First-principles data

Task: estimate the AM05 result for pyrochlore KOs2O6.
Answer: m_spin(Os) 0.00 μB

Task: estimate the vdW-DF2 result for C14 YOs2 [P6_3/mmc, No. 194].
Answer: m_spin(Os) 0.00 μB